Simulation summary

## Mn6WCr (Amm2)
DFT-PBEsol results
density of states within about 0.4 eV of the Fermi level: 1.315 states/eV per atom
spin polarisation near the Fermi level: 43.93 %
largest spin moment on one atom: 2.153 μB

## NbNiTe5 (P21/m), substitutional Zn on the Ni site, 1/4 substitution
rVV10 results
substitution energy: 0.56 eV

## Y2Pt4NiGa3 (C222), Cd substituting for Ga (8-fold site), 1 in 9
PET-MAD-S 1.6 (machine-learned potential) results
substitution energy: 0.85 eV

## La8PdSn2 (0 0 1) surface (C2/m), d_slab = 6.4 Å
DFT-PBEsol results
surface energy: 0.90 J/m²

## LiO2 (Pbca)
DFT-r2SCAN results
lattice constant a: 5.117 Å
lattice constant b: 5.946 Å
lattice constant c: 7.373 Å
density: 2.306 g/cm³
mean distance to the nearest neighbour: 1.551 Å
shortest distance between two atoms: 1.338 Å

## NbSn4S8Se2 (P-3m1), substitutional Bi on the Se site, 1/6 substitution
r2SCAN+rVV10 results
remark: doubtful: the cells may differ in a second way, such as a distortion that only some of them made, so their differences needn't come from the stated change
substitution energy: 1.50 eV

## HfZr2C2N (P3m1), neutral O at an interstitial site, periodic cell with 24 atoms
DFT-r2SCAN results
density of states within about 0.4 eV of the Fermi level: 0.143 states/eV per atom

## Y3LuNi16Cd4 (P-43m)
BEEF-vdW results
calculated band gap: 0.00 eV